Computed values

Calculations on MgCo3B2 in P6/mmm with r²SCAN yield a bulk modulus B_0 of 217 GPa. Calculations on AlTl2F5 in P4/mmm with HSE yield a calculated VBM–CBM gap of 4.9 eV. With r²SCAN, we obtain for AuLu2O2Br3 in P2_1/m a ΔH_f of -2.3 eV/atom. With GGA-PBE, we obtain for WK2Br6 in Fm-3m a volume per atom of 33 A^3/atom. Calculations on vacancy-ordered double perovskite ZrCs2I6 with r²SCAN+rVV10 yield a volume per atom of 43 A^3/atom. With r²SCAN, we obtain for MnCsO2 in I-42d a theoretical density of 4.87 g cm⁻³, an E_compound − E_competing phases of 102 meV/atom, an atomization energy per atom of 4.25 eV/atom and a total DOS at the Fermi energy of 0.33 per eV per atom. With r²SCAN+U, we obtain for Ni5O8 in R-3m a total magnetic moment per atom of 0.3 Bohr magnetons per atom. Calculations on NiSc6Te2 in P-62m with GGA-PBE yield a theoretical density of 4.94 g cm⁻³, an E_compound − E_competing phases of -18 meV/atom, an atomization energy per atom of 4.50 eV/atom and a total DOS at the Fermi energy of 1.46 per eV per atom. With GGA-PBE, we obtain for Be4MgBN2 in R-3m a theoretical density of 2.64 g cm⁻³, an E_compound − E_competing phases of 132 meV/atom, an atomization energy per atom of 4.71 eV/atom and a total DOS at the Fermi energy of 0.10 per eV per atom. With GGA-PBE, we obtain for Ga3Y5 in P6_3/mcm a theoretical density of 5.13 g cm⁻³, an E_compound − E_competing phases of 31 meV/atom, an atomization energy per atom of 4.11 eV/atom and a total DOS at the Fermi energy of 1.46 per eV per atom. Calculations on V2N in Pnnm with GGA-PBEsol yield a theoretical density of 6.33 g cm⁻³ and a total DOS at the Fermi energy of 0.61 per eV per atom. In the lab, V2N (hexagonal, P-31m) shows a density of 5.99 g/cm³ (theoretical density). Calculations on OsNaRb2O6 in Fmm2 with r²SCAN yield a total magnetic moment per atom of 0.1 Bohr magnetons per atom. Calculations on Bi2Au2AgK3 in Pm with r²SCAN+rVV10 yield a total magnetic moment per atom of 0.0 Bohr magnetons per atom. Calculations on C40 TiSi2 in P6_222 with r²SCAN yield a theoretical density of 4.12 g cm⁻³, an E_compound − E_competing phases of 39 meV/atom and a total DOS at the Fermi energy of 0.39 per eV per atom. Experiment gives TiSi2 (Fddd) a density of 4.043 g/cm³. Calculations on NbTiLaO6 in C2 with r²SCAN yield a volume per atom of 13 A^3/atom. With GGA-PBE, we obtain for vacancy-ordered double perovskite RuCs2Cl6 a ΔH_f of -1.3 eV/atom. Calculations on Be3CrSc2 in R-3m with r²SCAN yield a theoretical density of 3.29 g cm⁻³, an E_compound − E_competing phases of 167 meV/atom, an atomization energy per atom of 3.83 eV/atom and a total DOS at the Fermi energy of 0.59 per eV per atom. Calculations on ZrCeCSe in P6_3mc with GGA-PBE yield a modulus of rigidity (G) of 74 GPa and an E-modulus of 184 GPa. With GGA-PBE, we obtain for SiB3N4 in P-3m1 a volume per atom of 12 A^3/atom. With r²SCAN, we obtain for 3C-RuBaO3 (remark: metallic, and in good metals electrons carry most of the heat) a Debye velocity v_D of 4.10 km/s, a max. P-wave velocity V_P over all directions of 6.60 km/s, a minimum acoustic velocity v_min over all propagation directions of 3.59 km/s, a characteristic acoustic impedance of the polycrystalline material of 47.7 MRayl and a Cahill's glass limit of the phonon thermal conductivity at room temperature of 1.17 W m⁻¹ K⁻¹. Calculations on MgCaAsH in P4/nmm with HSE yield a calculated lowest direct bandgap of 1.96 eV. With r²SCAN+U, we obtain for AuFe2F3 in Fmm2 a calculated VBM–CBM gap of 2.0 eV. With r²SCAN, we obtain for LuLiF4 in P4/nbm a ΔH_f of -4.0 eV/atom. Calculations on Ta2BaRbS6 in P-3m1 with r²SCAN yield a volume per atom of 25 A^3/atom.